First-principles data

* inward diffusion of P at the C49-TiSi2(021) surface terminated by Si, axes a < c < b, 1.2 P atoms/nm², from its most stable site up to 2.37 Å deep to that 2.37 to 4.73 Å deep: RPBE on rescaled rev-vdW-DF2 geometries (remark: not checked against measurements; the real surface would probably be partly covered by its own adatoms; a host atom moved far off its site; metastable, as a structure with a displaced host atom lies over 1 eV lower; the saddle leads to a state with a displaced host atom; not the effective barrier, as the route passes a lower minimum that would trap the atom) energy of the saddle point relative to the starting site, without zero-point energy 1.88 eV
* elementary step chd* → cyclo[CH2CHCHCHCHCH]* + H* on Ru(0001) with coadsorbed C2H5 at 4.9 per nm², 1.02 nm² cell, chd: 1,3-cyclohexadiene: harmonic transition-state theory on optB88-vdW//rev-vdW-DF2 (remark: the same calculation in rev-vdW-DF2 missed its lab check on clean surfaces' barriers; the layer has a lower arrangement that the search missed; the layer rearranges into a higher form than its reference, and a lower one may exist; the search may have missed a lower arrangement of the layer; any barrier to entering the layer is left out; may be too fast, as any rise to the separated fragments isn't counted) log10 γ (reaction probability per gas-phase collision with the surface, no blocking by the layer, 300 °C) -1.4
* amorphous In-Ga-Zn oxide (In:Ga:Zn = 1:3:6), In atom (neighbours O at 2.10, 2.10, 2.11, 2.28 and 2.32 Å; nearest metal Zn at 3.11 Å; 4.26 Å from the defect) at an O vacancy holding one H (charge 0; as H on metal; the missing O was bonded to 1 In, 2 Ga and 1 Zn; nearest metals Zn at 1.7 Å, Ga at 1.9 Å, Ga at 2.3 Å, In at 2.7 Å and Ga at 3.2 Å): LAK on r2SCAN geometries (remark: a learned potential made the glass; it may ionize in a larger cell; this form is never the stable one in HSE06) spin-up minus spin-down s-electron count in the atomic PAW sphere 0.010 electrons, p component of the local spin magnetization in the PAW sphere 0.003 electrons, n_d↑ − n_d↓ in the atom's PAW sphere 0.000 electrons
* amorphous multicomponent oxide with In, Ga and Zn cations in a mole ratio of 2:1:3, Zn atom (neighbours O at 1.98, 1.98 and 2.00 Å; H at 1.62 Å; nearest metal Zn at 2.71 Å; 1.62 Å from the defect) at an O vacancy with one H 2.9 Å away (charge 0; as H on metal; the missing O was bonded to 3 In; the metals nearest to the vacant site are In at 2.1 Å, In at 2.5 Å, In at 2.6 Å, Ga at 2.7 Å and Ga at 3.1 Å): r2SCAN meta-GGA (remark: not checked against measurements; a learned potential made the glass; the structure isn't a minimum in HSE06; it may ionize in a larger cell; the isotropic part lacks core polarization; this form is never the stable one in HSE06) ⁶⁷Zn Fermi contact coupling constant 9.5 MHz, smallest-magnitude principal value of the ⁶⁷Zn hyperfine tensor 8.5 MHz, principal value of A(⁶⁷Zn) with the second-largest magnitude 8.7 MHz, largest-magnitude principal value of the ⁶⁷Zn hyperfine tensor 11.4 MHz
* clean GaAs(110), surface As atom (bonded to H and 3 Ga; 0.4 Å below the adsorbate-free surface's top heavy atom) beside the adsorbed product of the step H2S → SH* + H* (H2S dissociates at a bond to H), surface coverage 0.74 nm⁻²: PBEsol ΔSCF on r2SCAN+rVV10 geometries (remark: its lab check passed, but had no case like this; its calibration, in a metal, may not carry over; the product may have lower forms) As 3d5/2 binding energy (referenced to the vacuum level of the adsorbate-free surface, calibrated to one measured line) 46.30 eV
* *Ti(CH3)Cl3 + *H → *Ti(CH3)Cl2 + *HCl on the mixed Si/Ti-terminated Ti5Si3(0001) surface: harmonic transition-state theory on rev-vdW-DF2 (remark: this method missed its lab check on barriers; the program warned about an electronic state; probably too high; no saddle, and the path may rise further) log10(k_f/s⁻¹) at 200 °C, per site at unit coverages -21.4, log10(k_f/s⁻¹) at 300 °C, per site at unit coverages -15.4, log10(k_f/s⁻¹) at 400 °C, per site at unit coverages -11.1, log10 of the backward rate constant in site⁻¹ s⁻¹ at 300 °C and unit coverages -1.6
* fluorinated (0001) surface of α-Al2O3 with 15.3 bridging F per nm², recoil ejection of F from the surface, single trajectory, 9.549 eV given to the F on top of the slab (2 F-Al bonds to the surface), directed 25° off the outward normal along a random unobstructed azimuth, 1.37 nm² lateral cell, 0 K: r2SCAN molecular dynamics F kinetic energy perpendicular to the surface at 6.6 fs 6.44 eV, F kinetic energy perpendicular to the surface at 13.12 fs 4.69 eV, F kinetic energy perpendicular to the surface at 20.9 fs 3.33 eV, F kinetic energy perpendicular to the surface at 30.24 fs 2.33 eV, F kinetic energy perpendicular to the surface at 41.29 fs 1.71 eV, F kinetic energy perpendicular to the surface at 53.9 fs 1.37 eV
* 2D MoS2 monolayer with one top S in 16 removed, etch step COF2(g) → COF (near the surface, with no covalent bond to it) + F (on 3 Mo) (COF2 breaking its C-F bond), simulation box with 1.40 nm² in-plane area: r2SCAN+rVV10 (remark: charges from the smooth valence density) transition-state Bader charge summed over all atoms of the incoming gas -0.43 e, net Bader charge on the atoms originating from the gas, with the products adsorbed -1.03 e
* MgZnO2 (Pmc21) with 6.25% of the Mg sites occupied by Nb (1.3×10²¹ cm⁻³), atomically ordered alloy, neutral dopants on a regular lattice, r2SCAN cell of the dopant-free crystal, SOC off: TASK on r2SCAN geometries (remark: not checked against measurements) Nb contribution to the conduction band minimum 2.7 %, conduction band edge spin splitting (minority minus majority) 0.099 eV
* gas-phase ligand exchange between Cu(acac)2 and Al(C2H5)3 to give Cu(C2H5)(acac) and Al(C2H5)2(acac), acac: acetylacetonate: ωB97M-V//ωB97X-D3(BJ) (remark: not checked against measurements; a far lower saddle may exist) ΔH≠ at T = 298 K, doublet spin surface, step 2 of 2, relative to separated reactants -76.7 kJ/mol
* low-cristobalite SiO2 (101) facet terminated by single silanols at 4.9/nm², O atom (in C5H5MgO3; bonded to 2 O) of the adsorbed product of the step O-Mg(C5H5)* + O3 → O-Mg(C5H5O3)* (earlier: MgCp2 binds at O-H and loses Cp as CpH), surface coverage 0.61 nm⁻²: r2SCAN ΔSCF on r2SCAN+rVV10 geometries (remark: its lab check passed, but had no case like this; the product may have lower forms; less sure, as electrons probably drifted into a level that the hole pulls down) O 1s binding energy (referenced to the vacuum level of the adsorbate-free surface, calibrated to one measured line) 539.33 eV, ΔE_B(O 1s) relative to the substrate line 1.35 eV, final-state contribution to the O 1s core-level shift relative to the substrate peak -0.86 eV
* β-ZrF4(100) + 1 ZrF4 unit, reaction Zr(CH3CN)* + CH3CN(g) → Zr(CH3CN)2* at the added Zr atom (originally bonded to 6 F), periodic surface cell, 1.54 nm² in area: HSE06-D3(BJ)//r2SCAN+rVV10 (remark: not checked against measurements) ligand-uptake reaction energy -1.12 eV
* titanium-doped Hf0.5Zr0.5O2 in the polar Pca2_1 phase, Ti on 12.5% of cation sites, (001) film, 0% biaxial strain, Hf14Zr14Ti4O64 SQS cell, homogeneous polarization switching with polar and spacer layers interchanged: GGA-PBEsol (remark: the same calculation in r2SCAN+rVV10 missed its lab check; real films switch at far lower fields) intrinsic coercive field from the maximum slope of the switching path, forward 11.7 MV/cm, intrinsic switching field from the maximum slope of the energy path, backward 10.5 MV/cm
* F overlayer of adatoms on Al-terminated Ni2Al3(10-11), slab area 1.21 × 10⁻¹⁴ cm² per cell: optB88-vdW//rev-vdW-DF2 (remark: not checked against measurements) E_f per adsorbate at 0.8 nm⁻² (average, referenced to F2(g)) -4.91 eV, E_f per adsorbate at 4.1 nm⁻² (average, referenced to F2(g)) -4.80 eV
* the gas-phase reaction Al(CH3)3 + Si(OH)3(Si(OH)3) → Al(Si(OH)3)(CH3)2 + Si(OH)3(CH3), second reactant: a molecular model of an oxygen vacancy, which is an Si-Si bond; surface modeled: silica: PBE0-D3(BJ)//ωB97X-D3(BJ) (remark: not checked against measurements; another of the model's groups binds in the highest saddle, which may lie too low) TS enthalpy at 298 K relative to separated reactants (singlet pathway, step 2 of 2) -39.5 kJ/mol
* Pd diffusion in bulk fcc Ir: RPBE (remark: the same calculation in r2SCAN missed its lab check) activation enthalpy of diffusion, including any defect formation enthalpy 3.91 eV
* O interstitial near the SiO2–Si(111) interface, 2.8 Å into the Si from interface 1, bonded to 2 Si at charge 0: HISS (remark: one site in one model; shallow levels aren't counted) stable charge q for E_V ≤ E_F ≤ E_C of Si 0.00 e
* hydroxyl-covered anatase TiO2(001) with a terminal OH density of 4.7 × 10¹⁴ cm⁻², surface Ti atom (bonded to 4 O, and to O of the adsorbate; 1.5 Å below the adsorbate-free surface's top heavy atom) beside the adsorbed product of the step OH* + tBuOH → OtBu* + H2O, surface coverage 0.78 nm⁻²: HSE06 ΔSCF on r2SCAN+rVV10 geometries (remark: the real surface's full reconstruction is left out; its calibration, in a metal, may not carry over; the product may have lower forms; less sure for a transition metal in a compound) Ti 2p3/2 binding energy (referenced to the vacuum level of the adsorbate-free surface, calibrated to one measured line) 463.36 eV
* atomic Si on the Rh(110) surface, 1.6 Si atoms/nm², most stable site: rev-vdW-DF2 lowest of three vibrational eigenfrequencies with only the Si atom free to move 128 cm-1, second lowest of the three Si normal-mode frequencies in a rigid host 230 cm-1, frozen-host frequency of the hardest of the three vibrational modes of the silicon atom 311 cm-1
* bare (-111) surface of monoclinic ZrO2, Cl atom (bonded to B) of intact adsorbed BCl3, surface coverage 0.75 nm⁻²: r2SCAN ΔSCF on r2SCAN+rVV10 geometries (remark: its lab check passed, but had no case like this) Cl 2p3/2 binding energy (referenced to the vacuum level of the adsorbate-free surface, calibrated to one measured line) 204.07 eV
* reaction Zr(N(CH3)2)4* → Zr(N(CH3)2)3* + N(CH3)2* on Al-terminated D023-ZrAl3(110): harmonic transition-state theory on optB88-vdW//rev-vdW-DF2 (remark: the same calculation in rev-vdW-DF2 missed its lab check on barriers) log10(k_f/s⁻¹) at 200 °C 10.6, log10(k_f/s⁻¹) at 300 °C 11.0, log10(k_f/s⁻¹) at 400 °C 11.3, log10 of the backward rate constant in site⁻¹ s⁻¹ at 300 °C and unit coverages 0.9, log10 of the fraction of gas-phase collisions with the surface that lead to reaction at 300 °C 0.0
* reaction Al(CH3CH(CH2)CH3)3I* → Al(CH3CH(CH2)CH3)3* + I* on Al/Cu-terminated η2-CuAl(001) (axes b < c < a): harmonic transition-state theory on rev-vdW-DF2 (remark: this method missed its lab check on barriers; a pose with a barely broken bond is lower) log10 of the backward rate constant in site⁻¹ s⁻¹ at 300 °C and unit coverages 7.9
* vapor-phase conversion of HfH2(CH3O)2 and BH3 into HfH3(CH3O) and BH2OCH3 by exchange of ligands: ωB97X-D3(BJ) Hf-H distance (new bond, first product) 1.87 Å, MBO of the newly formed Hf–H bond in product 1 0.96, Hirshfeld atomic charge of hafnium in product 1 0.73 e, length of the newly formed B–O bond in the second product 1.34 Å, Mayer bond order between the newly bonded B and O atoms in the second product 1.38, charge on the boron centre in the second product by Hirshfeld partitioning 0.19 e
* amorphous ternary oxide containing gallium and zinc in a mole ratio of 1 to 5, O atom (bonded to 1 Ga and 2 Zn; 3.02 Å from the defect) at an O vacancy holding two H (charge +2; as one H on metal and a hydroxyl; the missing O was bonded to 1 Ga and 3 Zn; nearest metals Ga at 1.8 Å, Zn at 1.9 Å, Zn at 2.5 Å, Ga at 3.2 Å and Zn at 3.2 Å): r2SCAN meta-GGA (remark: not checked against measurements; a learned potential made the glass; without the cell's charged background, about 0.2 eV higher per unit of positive charge; with the core hole its sign may differ) O 1s binding energy shift without final-state effects, relative to the O average in the defect-free film 0.15 eV, initial-state O 1s core-level binding energy shift relative to the same atom in the defect-free structure 0.32 eV
* Si dangling bond (backed by three C) with added SH near the interface of Al2O3 on 4H-SiC(0001), distance from interface 1 0.9 Å, within 4H-SiC, (0001) Si-face in contact with Al2O3: r2SCAN meta-GGA (remark: one site in one model; a metastable level in HSE06; a lower structure may be missing; the passivant also bonds to other atoms; the passivant doesn't stay bonded at the defect; the defect moves or rebonds away from this site; a nearby site is lower; a lower state of another sort isn't counted; its depth differs with its charge; the same calculation in HSE06 missed its lab check) +1/0 trap level above the valence band edge of 4H-SiC 0.22 eV
* hydroxylated monoclinic HfO2(001) surface (7.6 bridging OH/nm²), surface O atom (bonded to O and 3 Hf; 2.2 Å below the adsorbate-free surface's top heavy atom) beside reacted F2 (split into 2 × F (on Hf)), surface coverage 0.95 nm⁻²: r2SCAN ΔSCF on r2SCAN+rVV10 geometries (remark: its lab check passed, but had no case like this; other products may be lower) O 1s core-level shift excluding final-state screening, relative to the same line of the substrate 2.11 eV
* β-Si3N4 [P63/m], Mg on Si's site next to interstitial O, charge -1, spin 1/2, about Cs symmetry, nucleus: N with 3 Si at 1.74 Å, 2.97 Å from the atom with the most spin: r2SCAN on HSE06 geometries (remark: in a test radical the isotropic part was over 25% off the all-electron value) isotropic ¹⁴N hfcc 1.09 MHz, ¹⁴N anisotropic hyperfine constant b (A∥ = a + 2b) 1.18 MHz
* clean MgO(100), reaction MgCl2* + PEt3(g) → MgCl2(PEt3)* at a top Mg atom (originally bonded to 5 O), periodic surface cell, 1.41 nm² in area: RPBE//r2SCAN+rVV10 (remark: not checked against measurements; a state may be metastable) ligand-uptake reaction energy 0.31 eV
* first activated complex in the wet etching of the Ti-N bond of TiF3-NHTi(OH)3, a cluster for the oxidised surface of a Ti nitride, by HF in water, 3 further explicit waters, etchant at 1 mol/L, a path on which the metal first binds the new group; at this point: Ti-F forms and H transfer: B3LYP-D4/C-PCM Ti–N distance to the leaving group 2.125 Å, modulus of the imaginary frequency ω_i 64 cm-1, forming Ti–F bond distance 3.064 Å, angle between the incoming and leaving groups at the reaction center 88 deg
* polar orthorhombic Hf0.5Zr0.5O2 (space group Pca2_1) with 12.5% of the cations replaced by Y and 6.25% by Mo, fully relaxed, single Hf13Zr13Y4Mo2O64 SQS: r2SCAN+rVV10 crystal volume per cation-sublattice site 34.19 Å^3, average anion off-centring along the polar direction, relative to the fluorite sites 0.264 Å
* Si–O bond cleavage in Si(OSiH3)(OH)F-OSiH3 (SiO2 cluster model) by OH⁻ and N(CH3)4⁺ in aqueous solution, 3 additional explicit water molecules, 1 M preassociated etchant, associative pathway: ωB97M-V/C-PCM//B3LYP-D4 (remark: this method missed its lab check) G(reactant complex) − G(separated reactants) at 25 °C -41.1 kJ/mol, Gibbs free energy of the first transition state (Si-O bond formation and 2 H transfers) relative to the separated reactants at 25 °C 11.6 kJ/mol, ΔG_IM relative to the sum of the isolated reactants (adduct intermediate, T = 25 °C) -41.5 kJ/mol, ΔG of TS2 vs. separated reactants (Si–O cleavage, 25 °C) -2.5 kJ/mol, ΔG_PC relative to isolated reactants (T = 25 °C) -34.6 kJ/mol
* reaction Ir(C2H4)* → Ir* + C2H4* on Al/Ir-terminated IrAl(110) precovered with 5.9 AlCl per nm², slab area 1.02 × 10⁻¹⁴ cm² per cell: harmonic transition-state theory on r2SCAN+rVV10//rev-vdW-DF2 (remark: the same calculation in rev-vdW-DF2 missed its lab check on clean surfaces' barriers; an adsorbed state may be short-lived; the layer rearranges into a higher form than its reference, and a lower one may exist; only an estimate, as no saddle converged) log10 of the backward rate constant in site⁻¹ s⁻¹ at 300 °C and unit coverages -1.3